Computed values

compound; space group; case; method; remark; result
SnSSe; -; 2D sheet, two layers, turned 180°, S over Se; optB86b-vdW; doubtful; ionization energy 5.80 eV
Ni3Sn2Sb2; Cm; -; DFT (PBEsol); -; volume 17.8 Å³/atom
Bi2ScAlO6; R3m; 2 + 2 superlattice; DFT (PBEsol); -; hole mass (harmonic mean over directions) 1.596 m_e
Mg3AsP; P-42m; 2 + 2 superlattice; HSE06 hybrid DFT; -; theoretical band gap 1.47 eV
InGaS2; Pmn21; -; PET-OMAD-S (machine-learned potential); -; formation energy -0.56 eV/atom
AuInSe2; -; 2D sheet, two layers, turned 180°, Au over In; PBE+D3; doubtful; work function 4.12 eV
CdMg3S4; Cm; -; TPSS; -; mean electron effective mass 0.24 m_e
Mo2S3Se; P3m1; -; PBE+D3(BJ); -; hole mass (harmonic mean over directions) 0.785 m_e